Calculated properties

r2SCAN gives BaNd2Mn2O7 (I4/mmm) a mass density of 6.90 g/cm3, an E_compound − E_competing phases of 5 meV/atom and a N(E_F) of 0.08 per eV per atom.
r2SCAN predicts that the (010) surface of Mg2Cu (Fddd) has a work function Φ of 3.79 eV.
r²SCAN+rVV10 gives Cd5TeSe4 (R3m) a volume of 29.6 Å³/atom.
r2SCAN predicts that the (010) surface of olivine-type Ca2GeS4 has a r2SCAN molecular adsorption energy of CH4 of -0.37 eV.
r2SCAN gives Ti2Sn (P-62m) a mass density of 6.24 g/cm3, an E_compound − E_competing phases of 89 meV/atom, a cohesive energy per atom of 4.50 eV per atom and a N(E_F) of 0.65 per eV per atom.
r2SCAN gives ZnIn4P4S (R3m) a shear modulus μ of 33 GPa and an elastic modulus of 85 GPa.
HISS predicts that ZnBeSe2 (I-42d) has a calculated bandgap energy E_g from HISS of 3.92 eV and a calculated smallest vertical gap relative to the band gap E_g, both from HISS of 0.00 eV.
r2SCAN gives Sn2Te3 (R-3m) a formation energy of -0.22 eV per atom.
r²SCAN+rVV10 predicts that SrLaTa2O3N3 (P1) has a K_0 of 181 GPa.
vdW-DF3-opt2 predicts that the (10-17) surface of Th2C (R-3m) has a specific surface energy of 1.21 J/m².
r2SCAN predicts that Sr5Ru19P12 (P-62m) has a shear modulus μ of 74 GPa and an elastic modulus of 196 GPa.
r2SCAN predicts that the (201) surface of Ho2Ge2O7 (P41212) (remark: perhaps lowered by a distortion) has a specific surface energy of 1.44 J/m².
r2SCAN predicts that YMn2GeSi (I4mm) has a calculated band gap of 0.00 eV.
r2SCAN predicts that the (112) surface of Ho5ZnIn4 (P4/mmm) has a specific surface energy of 1.12 J/m².
r2SCAN gives the (11-1) surface of Cu2HgSiTeS3 (Cm) a specific surface energy of 0.33 J/m².
r2SCAN predicts that Sc4C5 (Pbam) has a mass density of 3.45 g/cm3, an E_compound − E_competing phases of 19 meV/atom, a cohesive energy per atom of 6.57 eV per atom and a N(E_F) of 0.31 per eV per atom.
TDDFT on the F centre (PBE0, in an embedded cluster) predicts that wurtzite LiBr has a band-averaged optical absorption energy of the F centre calculated with TD-DFT of 2.93 eV, a lowest F-center absorption energy (TDDFT) of 2.90 eV and a F-band splitting from TDDFT of 0.11 eV.
r2SCAN predicts that the (011) surface of ordered KTe0.5S1.5 (P2_1/c) has an ionization potential (IP) of 5.43 eV.
r²SCAN+U predicts that Li3FeHP2O8 (P-1) has a shear modulus μ of 46 GPa and an elastic modulus of 117 GPa.
RPBE predicts that the (001) surface of Fe4Ni5Zn (Pmmm) (slab: large) has a RPBE adsorption energy of OH of -0.37 eV, a RPBE adsorption energy of OOH of 2.95 eV and a RPBE adsorption energy difference (OH minus OOH) of -3.32 eV.
HSE06+D3 gives InAsO3 (R-3) a formation energy of -1.38 eV per atom.
r2SCAN gives CdGa10O16 (R3m) a volume of 10.7 Å³/atom.
r2SCAN predicts that the (01-1) surface of CuV2O6 (P-1) has a specific surface energy of 0.52 J/m².
RPBE gives the (0001) surface of LiNi2Cu3 (R-3m) (remark: relaxed again to a volume 9% larger than its try's) a RPBE adsorption energy of O of 0.475 eV, a RPBE adsorption energy of OOH of 3.15 eV and a RPBE adsorption energy of O relative to that of OOH of -2.68 eV.